Simulation summary

Compound  Case  Method  Remark  Result
amorphous multicomponent oxide with In, Ga and Zn cations in a mole ratio of 2:2:1  Zn atom (bonded to 4 O at 1.88 to 2.06 Å), defect-free, quenched sample 7  LAK on r2SCAN geometries  such values missed their lab check; a learned potential made the glass  ⁶⁷Zn quadrupolar coupling constant C_Q 23.9 MHz
amorphous InGaZnO4 of low density (5.24 g/cm³)  Zn atom (neighbours O at 1.86 and 1.99 Å; H at 1.63 and 1.87 Å; nearest metal Zn at 2.84 Å; 1.63 Å from the defect) at an O vacancy holding two H (charge 0; as two H on metals; the missing O was bonded to 2 Ga and 1 Zn; nearest metals Zn at 1.7 Å, Ga at 2.0 Å, Ga at 2.7 Å, Zn at 2.8 Å and Zn at 3.5 Å)  LAK on r2SCAN geometries  such values missed their lab check; a learned potential made the glass; includes a lasting rearrangement of the glass  ⁶⁷Zn quadrupolar coupling constant C_Q 34.5 MHz; EFG tensor asymmetry 0.58
amorphous multicomponent oxide with In, Ga and Zn cations in a mole ratio of 1:1:4  Zn atom (bonded to 3 O and 1 H; to 4 O without the defect; 1.56 Å from the defect) at an O vacancy holding one H (charge -1; as H on metal; the missing O was bonded to 1 In and 3 Zn; nearest metals Zn at 1.6 Å, Zn at 1.8 Å, In at 2.0 Å, Zn at 2.1 Å and Zn at 3.5 Å)  HSE06 on r2SCAN geometries  such values missed their lab check; a learned potential made the glass; it may ionize in a larger cell; metals trap two of the electrons, and in HSE06 such forms are almost never as stable as charge +1  ⁶⁷Zn quadrupolar coupling constant C_Q 24.0 MHz
amorphous multicomponent oxide with In, Ga and Zn cations in a mole ratio of 1:1:2  Zn atom (bonded to 3 O; 2.45 Å from the defect) at interstitial H (charge -1; as a hydroxyl; nearest metals Ga at 2.3 Å, Zn at 2.4 Å, Zn at 2.5 Å, Ga at 2.6 Å and In at 2.8 Å)  LAK on r2SCAN geometries  such values missed their lab check; a learned potential made the glass; metals trap two of the electrons, and in HSE06 such forms are almost never as stable as charge +1; includes a lasting rearrangement of the glass  ⁶⁷Zn quadrupolar coupling constant C_Q 52.7 MHz
amorphous InZnO_x (In/Zn = 1/3)  Zn atom (bonded to 4 O; 3.35 Å from the defect) (the higher in coupling of 2 such) at an O vacancy holding one H (charge +1; as H on metal; the missing O was bonded to 4 Zn; nearest metals Zn at 1.7 Å, Zn at 2.0 Å, Zn at 2.4 Å, Zn at 2.6 Å and Zn at 3.4 Å)  DFT-r2SCAN  such values missed their lab check; a learned potential made the glass; includes a lasting rearrangement of the glass  ⁶⁷Zn quadrupolar coupling constant C_Q 18.8 MHz; EFG tensor asymmetry 0.80
amorphous multicomponent oxide with In, Ga and Zn cations in a mole ratio of 1:3:6  Zn atom (bonded to 4 O; 3.12 Å from the defect) at an O vacancy (charge +2; the missing O was bonded to 1 Ga and 3 Zn; nearest metals Zn at 1.9 Å, Zn at 2.4 Å, Ga at 2.8 Å, Zn at 3.0 Å and Zn at 3.1 Å)  DFT-r2SCAN  such values missed their lab check; a learned potential made the glass  ⁶⁷Zn quadrupolar coupling constant C_Q 24.8 MHz; EFG tensor asymmetry 0.33
amorphous GaZnO_x (Ga/Zn = 2/1)  Zn atom (bonded to 5 O at 1.91 to 2.49 Å), defect-free, quenched sample 2  r2SCAN with semicore states  such values missed their lab check; a learned potential made the glass  ⁶⁷Zn quadrupolar coupling constant C_Q -29.0 MHz
amorphous multicomponent oxide with In, Ga and Zn cations in a mole ratio of 4:2:3  Zn atom (neighbours O at 1.91, 2.02, 2.14 and 2.22 Å; H at 1.76 Å; nearest metal Zn at 2.72 Å; 1.76 Å from the defect) at interstitial H (charge -1; as H on metal; nearest metals Zn at 1.8 Å, In at 1.9 Å, Zn at 3.0 Å, Zn at 3.1 Å and In at 3.2 Å)  DFT-r2SCAN  such values missed their lab check; a learned potential made the glass; usually not the lowest form at this charge  ⁶⁷Zn quadrupolar coupling constant C_Q -22.7 MHz; EFG tensor asymmetry 0.62
amorphous multicomponent oxide with In, Ga and Zn cations in a mole ratio of 3:1:2  Zn atom (bonded to 4 O at 1.88 to 2.22 Å), defect-free, quenched sample 2  HSE06 on r2SCAN geometries  such values missed their lab check; a learned potential made the glass; the sign means little, as η is near 1  ⁶⁷Zn quadrupolar coupling constant C_Q -31.2 MHz
amorphous In-Ga-Zn oxide (In:Ga:Zn = 2:1:3)  Zn atom (bonded to 4 O at 1.94 to 2.21 Å), defect-free, quenched sample 1  r2SCAN with semicore states  such values missed their lab check; a learned potential made the glass  ⁶⁷Zn quadrupolar coupling constant C_Q 29.0 MHz
amorphous InZnO_x (In/Zn = 1/1)  Zn atom (bonded to 4 O; 3.26 Å from the defect) at an O vacancy (charge +2; the missing O was bonded to 2 In and 1 Zn; nearest metals In at 2.0 Å, In at 2.1 Å, Zn at 2.8 Å, Zn at 3.3 Å and Zn at 3.5 Å)  HSE06 on r2SCAN geometries  such values missed their lab check; a learned potential made the glass; the sign means little, as η is near 1  ⁶⁷Zn quadrupolar coupling constant C_Q -18.3 MHz
amorphous GaZnO_x (Ga/Zn = 1/2)  Zn atom (bonded to 4 O; 3.67 Å from the defect) at an O vacancy holding one H (charge +1; as H on metal; the missing O was bonded to 2 Ga and 1 Zn; nearest metals Ga at 1.7 Å, Zn at 2.9 Å, Ga at 3.0 Å, Zn at 3.4 Å and Zn at 3.4 Å)  LAK on r2SCAN geometries  such values missed their lab check; a learned potential made the glass  ⁶⁷Zn quadrupolar coupling constant C_Q 17.9 MHz
amorphous Ga-Zn oxide (Ga:Zn = 1:5)  Zn atom (bonded to 4 O at 1.93 to 2.14 Å), defect-free, quenched sample 2  LAK on r2SCAN geometries  such values missed their lab check; a learned potential made the glass  ⁶⁷Zn quadrupolar coupling constant C_Q -21.1 MHz
amorphous multicomponent oxide with In, Ga and Zn cations in a mole ratio of 5:1:6  Zn atom (bonded to 5 O at 1.94 to 2.47 Å), defect-free, quenched sample 3  DFT-r2SCAN  such values missed their lab check; a learned potential made the glass  ⁶⁷Zn quadrupolar coupling constant C_Q 18.3 MHz; EFG tensor asymmetry 0.84
amorphous InZnO_x (In/Zn = 1/5)  Zn atom (bonded to 5 O; 3.44 Å from the defect) at interstitial H (charge -1; as H on metal; nearest metals Zn at 1.7 Å, Zn at 1.9 Å, In at 2.5 Å, Zn at 2.6 Å and Zn at 2.7 Å)  DFT-r2SCAN  such values missed their lab check; a learned potential made the glass; usually not the lowest form at this charge  ⁶⁷Zn quadrupolar coupling constant C_Q 20.0 MHz; EFG tensor asymmetry 0.64
amorphous Ga-Zn oxide (Ga:Zn = 1:1)  Zn atom (bonded to 5 O; to 4 O without the defect; 2.44 Å from the defect) at interstitial H (charge -1; as a hydroxyl; nearest metals Ga at 2.2 Å, Ga at 2.4 Å, Zn at 2.4 Å, Zn at 2.6 Å and Zn at 2.7 Å)  DFT-r2SCAN  such values missed their lab check; a learned potential made the glass; metals trap two of the electrons, and in HSE06 such forms are almost never as stable as charge +1; includes a lasting rearrangement of the glass  ⁶⁷Zn quadrupolar coupling constant C_Q 18.5 MHz; EFG tensor asymmetry 0.88